Calculated properties

[TPSS] C15 YbPt2: density of states within about 0.2 eV of the Fermi level = 0.756 states/eV per atom
[MS-B86bl] In3Al2B3P8 (space group #16), (010) plane strained biaxially by -1% (remark: doubtful): mean electron effective mass = 0.61 m_e